Computed values

We ran SevenNet-l3i5 (machine-learned potential) on TiPtCu2 [P4/mmm] and found that its V/N is 14 Å3/atom.
We ran LMBJ on cubic Ba$_2$ScAsO$_6$ [#225] and found that its theoretical bandgap energy is 3.8 eV.
When In2TaNbO8 [P2] (+1.5% biaxial strain in the (010) plane) is calculated with GGA-PBEsol, the V/N is 12 Å3/atom.
When tetragonal CdSnZn$_2$Te$_4$ [#82] (-0.75% uniaxial strain along [001]) is calculated with r2SCANh, the theoretical bandgap energy is 1.0 eV.
When tetragonal PdNi$_2$Ga [#123] is calculated with r²SCAN, the density of states N(E) averaged over approximately E$_F$ ± 0.2 eV is 0.613 states/eV per atom, the mean Fermi velocity ⟨v$_F$⟩ is 3.119 10⁵ m/s, the electron spin polarization in an energy window around E$_F$ is -64.56 % and the largest on-site spin moment is 0.479 μB.
We ran SevenNet-l3i5 (machine-learned potential) on YAgTe2 [Pmm2] and found that its lowest q = 0 optical phonon frequency ν$_{opt}$ (minus sign if imaginary) is -28.30 cm^-1.
When orthorhombic ordered La$_2$Se$_{1.5}$S$_{1.5}$ [#26] is calculated with HSE, the V/N is 27 Å3/atom.
When trigonal YAl$_2$Ge$_2$ [#164] is calculated with HSE, the theoretical bandgap energy is 0.0 eV.
We ran DD-r2SCANH on MgCd5Te6 [P3m1] and found that its theoretical minimum direct band gap is 2.116 eV.
We ran GGA-PBEsol on orthorhombic YSc$_2$InN$_4$ [#47] (+2.25% biaxial strain in the (010) plane) and found that its V/N is 13 Å3/atom.
When orthorhombic Li$_2$HgSiS$_2$Se$_2$ [#42] is calculated with PET-MAD-S 1.6+D3(BJ) (machine-learned potential), the bulk modulus K is 42 GPa.
We ran LDA on trigonal MnGe$_2$SeTe$_2$ [#156] (remark: not the ground state) and found that its V/N is 23 Å3/atom.
We ran r²SCAN on orthorhombic ordered CsPbI$_2$Cl$_{0.5}$Br$_{0.5}$ [#38] and found that its V/N is 45 Å3/atom.
We ran GGA-PBEsol on Ni8Li3Cu [P-3m1] and found that its density of states N(E) averaged over approximately E$_F$ ± 0.4 eV is 1.215 states/eV per atom, its electron spin polarization in an energy window around E$_F$ is -41.56 %, its Voigt–Reuss–Hill shear modulus is 64.30 GPa, its polycrystalline Young's modulus (Hill) is 167.2 GPa, its elastic modulus C$_{11}$ is 283.5 GPa and its elastic modulus C$_{12}$ is 103.0 GPa.
We ran vdW-DF-cx on trigonal HfPd$_2$O$_6$ [#162] and found that its theoretical minimum direct band gap is 1.034 eV.
We ran HSE on tetragonal Cs$_2$ZnCl$_4$ [#139] and found that its theoretical bandgap energy is 4.8 eV.